Computed values

Q: What does HSE06 give for Ca4Cu4SbAs3 (I4mm)?
A: The ΔE_f is -0.8 eV atom⁻¹.

Task: estimate the HSE06 result for LiTaSe3 (R3c).
Answer: ΔE_f -0.9 eV atom⁻¹